Simulation summary

crystal & symmetry & case & functional & remark & principal ¹¹⁵In hyperfine value (smallest in size) [MHz] & principal ¹¹⁵In hyperfine value (middle in size) [MHz] & principal ¹¹⁵In hyperfine value (largest in size) [MHz] \\
\hline
bixbyite In2O3 & Ia-3 & vacancy of In next to a vacancy of O, charge 0, spin 1/2, on the In site with 6 O at a mean 2.19 Å, about C1 symmetry, nucleus: In with 6 O at 2.13 to 2.25 Å, 2.25 Å from the atom with the most spin & HSE06 & this charge is never the stable one; the isotropic part lacks core polarization & -62.1 & -64.2 & -70.4 \\